DFT results

Formula	Theory	Result
Al-rich 1/2[1 -1 1](1 0 0) APB in CsCl-type OsAl	r²SCAN	excess volume per area (against the perfect crystal with as many atoms) -0.16 Å; nearest-neighbor Al-Al distance (shortest) 2.66 Å; minimum Al-Os distance 2.50 Å; nearest-neighbor Os-Os distance (shortest) 2.99 Å
asymmetric 41.0° grain boundary (1 -11 7)/(3 -3 1) (Σ57) in fluorite CoSi2	r²SCAN	excess volume per area, ΔV/A 0.12 Å; nearest-neighbor Si-Si distance (shortest) 2.34 Å; minimum Si-Co distance 2.17 Å; nearest-neighbor Co-Co distance (shortest) 2.46 Å
asymmetric 64° grain boundary (-2 1 -15)/(6 -3 5) in D022 Al3Ti	r²SCAN	excess volume per area, ΔV/A 0.24 Å; nearest-neighbor Al-Al distance (shortest) 2.54 Å; minimum Al-Ti distance 2.58 Å; nearest-neighbor Ti-Ti distance (shortest) 2.79 Å
asymmetric 51.7° grain boundary (6 -8 5)/(2 0 -1) (Σ25) in fcc Ir	r²SCAN	excess volume per area, ΔV/A 0.37 Å; nearest-neighbor Ir-Ir distance (shortest) 2.46 Å
the asymmetric 56° grain boundary (-7 -3 2)/(-3 -1 6) in θ-CuAl2	r²SCAN	excess volume per area, ΔV/A -0.02 Å; nearest-neighbor Al-Al distance (shortest) 2.47 Å; minimum Al-Cu distance 2.36 Å; nearest-neighbor Cu-Cu distance (shortest) 2.36 Å